Simulation summary

Q: What does r²SCAN give for a (100)-oriented surface of MgLaIrGe2 (I-4m2) (8.3 Å film)?
A: The mean nearest-neighbor separation is 2.624 Å, the z_max − z_min of the slab's atomic positions is 6.697 Å and the shortest nearest-neighbor distance is 2.457 Å.

Task: estimate the BEEF-vdW result for a Ni-for-Zn substitution (next to 4 Au and 4 Zn) in ZrAuZn2 (F-43m) (1 in 16).
Answer: density of states N(E) averaged over approximately E_F ± 0.4 eV 0.311 states/eV per atom